DFT results

crystal; symmetry; case; method; result
Na₃AsS₄ (sodium thioarsenate); Pmn2₁, no. 31; -; PET-OMAD-S (machine-learned potential); mean atomic volume 27.0 Å^3/atom
Au5Sn; R32; Na substituting for Au (next to 10 Au and 2 Sn), 1 in 20; r2SCAN meta-GGA; density of electronic states g(E) within roughly 0.4 eV on either side of the Fermi level 0.262 states/eV per atom